Computed values

DFT-HSE06 gives a pair made of interstitial O and an Y-on-Al substitution in sapphire (Al2O3) (charge +1, spin 1/2, about C1 symmetry, nucleus: O with 3 Al at 1.85 to 1.98 Å and 1 Y at 2.31 Å, 3.34 Å from the atom with the most spin) a principal ¹⁷O hyperfine value (smallest in size) of -4.25 MHz, a principal ¹⁷O hyperfine value (middle in size) of -4.32 MHz, a principal ¹⁷O hyperfine value (largest in size) of -29.0 MHz and a core-polarization part of the isotropic ¹⁷O hyperfine coupling of 6.64 MHz.
r2SCAN+rVV10 gives a hexagonal wurtzite Zn0.67Mg0.33O(0001) slab between the Al-terminated (001) surfaces of two RhAl electrodes shorted together (8 cation planes thick, ordered alloy with zigzag chains of the rarer cation, CsCl-type RhAl strained to fit the film, single domain, planes counted from the interface that the polarization points away from) (remark: not checked against measurements; the electrode is strained by up to 5.8%; an interface reacted) a density of states at the Fermi level in cation plane 7 of 0.0075 per eV per cation and a density of states at the Fermi level in cation plane 8 of 0.042 per eV per cation.
HSE06 on r2SCAN geometries gives an O atom (neighbours Zn at 1.92 Å (which has 4 O), Zn at 1.97 Å (4 O), In at 2.19 Å (5 O), In at 2.20 Å (6 O); 2.67 Å from the defect) at an O vacancy holding one H (charge +1; as H on metal; the missing O was bonded to 2 In and 2 Zn; nearest metals Zn at 2.0 Å, In at 2.1 Å, In at 2.4 Å, Zn at 2.5 Å and Zn at 3.5 Å) in amorphous In-Ga-Zn oxide (In:Ga:Zn = 2:1:3) (remark: such values missed their lab check; a learned potential made the glass; the sign means little, as η is near 1) a quadrupole coupling C_Q of ¹⁷O of -1.55 MHz and a field-gradient asymmetry η of 0.65.
DFT-r2SCAN gives a pair made of a Ti-on-Al substitution and a C-on-N substitution in AlN (charge 0, atom: C with 1 Ti at 1.90 Å and 3 Al at 1.94 Å, part of the defect) a Bader charge of C (ground state) of -2.47 e.
r2SCAN+rVV10//rev-vdW-DF2 gives the reaction Pt(CH2CHCH2)2* → Pt(CH2CHCH2)* + CH2CHCH2* on Si-terminated PtSi(011) (axes b < a < c) precovered with 17.7 Pt per nm² (simulation cell of 1.58 nm² in the surface plane) (remark: the same calculation in rev-vdW-DF2 missed its lab check on clean surfaces' barriers; the surface itself rearranges; it binds differently on the clean surface) an energy of the transition state less that on the clean surface, both relative to the gas of 0.51 eV.
a mean-field microkinetic model on RPBE//rev-vdW-DF2 (worse than guessing on published processes) predicts that thermal ALD of ruthenium on (10-15)-oriented ruthenium by sequential exposure to Ru(dmpd)2 and CH3OH (doses: 10 Pa for 2 s then 100 Pa for 10 s, with 5 s purges, dmpd: 2,4-dimethylpentadienyl) (remark: this model missed its lab check; every site acts as a step edge in the model; the precursor already loosens a ligand as it lands; the model has no sink for the precursor's carbon, so any that stays limits growth; no growth of Ru, with solid C favoured; that may be false, as this functional puts deposition too far uphill) has a net Ru growth per cycle (100 °C) of 0.00 atoms/nm², a net Ru growth per cycle (200 °C) of 0.00 atoms/nm², a net Ru growth per cycle (300 °C) of 0.00 atoms/nm² and a net Ru growth per cycle (400 °C) of 0.00 atoms/nm².
DFT-HSE06 predicts that a pair made of a N-site vacancy and a C-on-B substitution in BN (space group F-43m) (charge +1, spin 1/2, about C3v symmetry, nucleus: B with 4 N at 1.55 to 1.58 Å, 2.46 Å from the atom with the most spin, mean of 3 alike) has a quadrupole coupling eQVzz/h of ¹¹B of 0.42 MHz, a field-gradient asymmetry η of 0.20, a net spin on the atom (in its Voronoi cell) of 0.019 electrons, a net s spin on the atom (in its PAW sphere) of 0.004 electrons and a net p spin on the atom (in its PAW sphere) of 0.012 electrons.
DFT-r2SCAN predicts that a Ga atom (with a share of the trapped electrons; neighbours O at 1.89, 1.90 and 1.99 Å; nearest metal Zn at 2.43 Å; 3.12 Å from the defect) at interstitial H (charge -1; as a hydroxyl; nearest metals Ga at 2.4 Å, Zn at 2.7 Å, Ga at 2.8 Å, Ga at 3.0 Å and Ga at 3.0 Å) in amorphous GaZnO_x (Ga/Zn = 2/1) (remark: a learned potential made the glass; metals trap two of the electrons) has a gain of s electrons in the atom's sphere (relative to the same atom without the defect) of 0.11.
DFT (LDA) gives an α-In2Se3-type monolayer of In2S2Se (S-In-S-In-Se from the bottom) (the polar form is the one with its fourfold metal below, uniform polarization reversal at fixed lattice) (remark: not checked against measurements) a switching barrier (from the polar form) of 39.50 meV per 5-atom cell and a switching barrier (back from the reversed form) of 40.64 meV per 5-atom cell.
DFT-r2SCAN predicts that In2O3 (Ia-3) with I on 1.04% of the O sites (4.8×10²⁰ cm⁻³) (periodic array of neutral dopants, at the undoped r2SCAN lattice, no spin-orbit coupling) (remark: not checked against measurements) has a band velocity relative to the undoped band's (corrected for the array's band folding, at the Fermi surface) of 1, a spectral weight kept by the unfolded band (at the Fermi surface) of 97 %, a share of the band on I (at the Fermi surface) of 0.8 % and a share of the band on the replaced atom before doping (at the Fermi surface) of 0.4 %.
ωB97M-V//ωB97X-D3(BJ) gives the gas-phase addition pathway from MoOF4 + N2H4 to Mo(NH2NH)(OH)F4 (remark: not checked against measurements) a reaction enthalpy at 298 K of -10.3 kJ/mol, a Gibbs energy of reaction at 100 °C and 1 bar of 53.8 kJ/mol, a Gibbs energy of reaction at 200 °C and 1 bar of 70.7 kJ/mol, a Gibbs energy of reaction at 300 °C and 1 bar of 87.2 kJ/mol and a Gibbs energy of reaction at 400 °C and 1 bar of 103.4 kJ/mol.
HSE06-D3(BJ)//r2SCAN+rVV10 predicts that the ligand transfer F* + SiBr(CH3)3 → Br* + SiF(CH3)3, which hands Br to a top Ga atom (originally bonded to 3 F and 2 O) on fluorinated β-Ga2O3(010), θ(F) = 11.6 nm⁻² (lateral cell area of 1.37 nm²) (remark: r2SCAN+rVV10 missed its lab check on barriers; the surface is metastable, as it has a lower form) has an activation barrier (from the adsorbed state) of 0.51 eV, a transition-state energy (relative to the separated reactants) of -0.54 eV and a reverse barrier (from the adsorbed products) of 0.92 eV.
DFT-r2SCAN predicts that an H that isn't a hydroxyl's at an O vacancy holding one H (charge 0; with one electron trapped on metals) in amorphous In-Ga-Zn oxide (In:Ga:Zn = 3:2:1) (remark: not checked against measurements; a learned potential made the glass; such forms are almost never the stable ones; most sites may ionize in a larger cell; some sites have a separate and much higher structure than the next lower charge's) has an isotropic ¹H hyperfine coupling (mean over 14 sites) of 73 MHz, an isotropic ¹H hyperfine coupling (lowest of 14 sites) of 5.0 MHz, an isotropic ¹H hyperfine coupling (highest of 14 sites) of 302 MHz, a scatter (1σ) of the isotropic ¹H hyperfine coupling (over 14 sites) of 78 MHz, an isotropic ¹H hyperfine coupling (mean over the 5 sites where it's bonded to 1 Ga and 1 Zn) of 23 MHz and an isotropic ¹H hyperfine coupling (mean over the 3 sites where it's bonded to 1 In and 1 Ga) of 63 MHz.
DFT-HSE06 predicts that a pair made of a Hf-on-Zr substitution and a Cl-on-O substitution in monoclinic ZrO2 (charge 0, spin 1/2, on the O site with 3 Zr at a mean 2.09 Å, about C1 symmetry, nucleus: Zr with 7 O at 2.06 to 2.29 Å, 5.58 Å from the atom with the most spin) (remark: not checked against measurements) has a quadrupole coupling eQVzz/h of ⁹¹Zr of -25.9 MHz and a field-gradient asymmetry η of 0.08.
r2SCAN+rVV10 gives a single Fe adatom on Si(111), with one Cl on each top Si atom a distance to the nearest Si atom (at the easiest hop's saddle) of 2.24 Å, a height above the clean surface's outermost atom (at the easiest hop's saddle) of -0.98 Å and a magnitude of its Hirshfeld spin moment (at the easiest hop's saddle) of 2.21 μB.
HSE06-D3(BJ) on r2SCAN+rVV10 geometries predicts that a single Se atom on a pristine freestanding 1H-WS2 monolayer (remark: r2SCAN+rVV10 missed the one such barrier measured; bonds of the sheet break open; new bonds form within the sheet; the atom probably desorbs more easily than it passes; partly strain, at r2SCAN+rVV10's lattice constant) has a barrier to pass through the sheet from where it lands of 7.28 eV.
binary-encounter-Bethe (BEB) theory on G0W0 levels//ωB97X-D3(BJ) predicts that gaseous PtCl2(PMe3) (name: dichloro(trimethylphosphine)platinum) (remark: not checked against measurements) has a peak total electron-impact ionization cross section of 27.7 Å² and an electron energy at the peak of the ionization cross section of 69 eV.
r2SCAN with HSE06 band edges predicts that a Pd-on-Sc substitution in C-type Sc2O3 (at the 8a Wyckoff position, CN = 6 (O), d_avg = 2.12 Å, Δμi = 0 for all exchanged species, referenced to the pure elements) (remark: not checked against measurements) has a formation energy with Fermi level in mid gap of 9.00 eV and a most stable charge with Fermi level in mid gap of -1 e.
RPBE at r2SCAN's lattice gives a pair made of a P-on-Si substitution and a C antisite on the Si site in 3C-SiC (space group F-43m) (3C polytype, charge +1, Cs symmetry, local vibrational mode: the 3rd highest of 6, mostly of atoms other than the defect's C and P, in a phonon gap) (remark: its lab check passed, but had no case like this) a harmonic wavenumber of 713 cm-1.
DFT-PBEsol predicts that (11-26)[1-100] symmetric tilt grain boundary in hcp Hf (remark: not checked against measurements; a lower structure may exist) has a work of separation of 3.52 J/m².
r2SCAN+rVV10 gives the reaction O-H* + NbF5 → O-NbF4* + HF (first ligand exchange) on (-111) surface of monoclinic HfO2, hydroxylated with 2.3 terminal and 2.3 bridging OH per nm² (periodic cell with a 1.31 nm² cross section) (remark: this method missed its lab check on barriers) a transition-state energy (relative to the separated reactants) of -2.57 eV and a reverse barrier (from the adsorbed products) of 0.01 eV.
rev-vdW-DF2 predicts that the band of the skeletal bend at N bonded to two C and Hf (mixed with the Hf-N stretch of N bonded to two C and Hf; rock of CH3 bonded to N; one mode per cell) at the reacting site after the step O-H* + HfCp(NMe2)3 → O-Hf(NMe2)3* + CpH on α-cristobalite SiO2(101) with 4.9 single silanols per nm² (1.6 nm² cell) (remark: not checked against measurements; the product may have lower forms) has an infrared intensity (per cell, field normal to the surface) of 0.1 km/mol.
DFT-r2SCAN gives the C-F pair (interstitial C and F off-centre on a vacant Ir site) in Ir (space group Fm-3m) (108-site supercell, 4.77 Å apart, sharing no host neighbours, C beside 6 Ir, F beside 3 Ir) a change in the relaxation volume on pairing of -0.4 Å³, a largest displacement of a host atom of 0.20 Å, a Bader charge of C of -0.60 e, a shortest C-Ir distance of 2.03 Å, a Bader charge of F of -0.65 e and a shortest F-Ir distance of 2.27 Å.
LAK on r2SCAN geometries predicts that an O atom (bonded to 4 Zn; 2.98 Å from the defect) at an O vacancy with one H 4.4 Å away (charge -1; as H on metal; the missing O was bonded to 2 In and 2 Zn; the metals nearest to the vacant site are In at 1.8 Å, In at 2.0 Å, Zn at 2.2 Å, Zn at 3.2 Å and In at 3.5 Å) in amorphous InZnO_x (In/Zn = 2/1) (remark: such values missed their lab check; a learned potential made the glass; the structure isn't a minimum in HSE06; it may ionize in a larger cell; metals trap two of the electrons, and in HSE06 such forms are almost never as stable as charge +1) has a quadrupole coupling C_Q of ¹⁷O of -1.12 MHz.
DFT-r2SCAN predicts that an O atom (bonded to 3 In and 1 Zn; 3.11 Å from the defect) at interstitial H (charge -1; as H on metal; nearest metals Zn at 1.7 Å, In at 1.9 Å, Zn at 2.2 Å, Zn at 3.3 Å and In at 3.5 Å) in amorphous InGaZnO_x (In/Ga/Zn molar ratio 5/1/6) (remark: not checked against measurements; a learned potential made the glass; usually not the lowest form at this charge; without the cell's charged background, about 0.2 eV higher per unit of positive charge; with the core hole its sign may differ) has an initial-state O 1s binding-energy shift (relative to its element's mean in the defect-free film) of 0.15 eV and an initial-state O 1s binding-energy shift (relative to the same atom without the defect) of -0.10 eV.
r2SCAN+rVV10 gives GaN(10-10) terminated by one OH per top Ga and one H per top N, loaded with 8.1 HF/nm² (lateral cell area of 0.99 nm²) (remark: a rebuilt layer, which a real surface needn't reach; from a provisional projection) a mean H-N ICOHP (added H bonded to 1 N) of -8.69 eV and a mean H-N bond order ICOBI (added H bonded to 1 N) of 0.81.
PBEsol ΔSCF on r2SCAN+rVV10 geometries predicts that a Ti atom (bonded to 4 N) of intact adsorbed Ti(NMe2)4 on adsorbate-free W(110) (adsorption density 0.88 nm⁻²) (remark: its lab check passed, but had no case like this; its calibration, in a metal, may not carry over; at best metastable, as a reacted form is lower; less sure for a transition metal in a compound) has a core-level Ti 2p3/2 binding energy (from the Fermi level, calibrated to one measured line) of 454.69 eV.
DFT-r2SCAN predicts that vanadium impurity atoms dissolved in Ru2Al3 (space group I4/mmm) (chemical-potential range limited by precipitation of the pure elements or by vacancies forming spontaneously, without other compounds as competing phases) (remark: this method missed its lab check) has an equilibrium activation energy of diffusion by Al vacancies, from its most stable site (Ru-rich) of 3.04 eV and an equilibrium activation energy of diffusion by Al vacancies, from its most stable site (Al-rich) of 5.20 eV.
r2SCAN+rVV10//rev-vdW-DF2 predicts that Si2Cl6* → SiCl2SiCl3* + Cl* on the Si/Ti-terminated C54-TiSi2(131) surface (lattice parameters a < b < c) (remark: the same calculation in rev-vdW-DF2 missed its lab check; the saddle is mainly another motion than the bond's breaking) has an activation barrier from the adsorbed reactant of 0.19 eV and an energy of the transition state relative to the gas-phase reactant of -1.02 eV.
DFT-r2SCAN predicts that an O atom (bonded to 1 In and 3 Zn; 2.96 Å from the defect) at an O vacancy holding two H (charge 0; as two H on metals; the missing O was bonded to 1 In, 1 Ga and 2 Zn; nearest metals Ga at 1.6 Å, Zn at 1.9 Å, In at 2.5 Å, Zn at 2.7 Å and Zn at 3.4 Å) in amorphous In-Ga-Zn oxide (In:Ga:Zn = 4:2:3) (remark: not checked against measurements; a learned potential made the glass; with the core hole its sign may differ) has an initial-state O 1s binding-energy shift (relative to its element's mean in the defect-free film) of -0.27 eV and an initial-state O 1s binding-energy shift (relative to the same atom without the defect) of 0.14 eV.
r2SCAN on HSE06 geometries predicts that Ir on Ti's site in tetragonal SrTiO3 (space group I4/mcm) (charge 0, spin 1/2, about C1 symmetry, nucleus: Sr with 12 O at 2.65 to 2.87 Å, 3.38 Å from the atom with the most spin) (remark: some of the distortion may be the host's own; the sign means little, as η is near 1) has a quadrupole coupling eQVzz/h of ⁸⁷Sr of -5.97 MHz.
RPBE ΔSCF on r2SCAN+rVV10 geometries gives a C atom (in C10H14CuO4; bonded to O and 2 C; one of 4 alike) of the adsorbed product of the step Cu(acac)2 → Cu(acac)* + acac* on adsorbate-free Cu(111) (adsorption density 1.14 nm⁻²) (remark: not checked against measurements; the product may have lower forms) a core-level C 1s binding-energy shift (relative to C bonded to 4 H in gaseous CH4, after adding the adsorbate-free surface's work function) of -0.50 eV.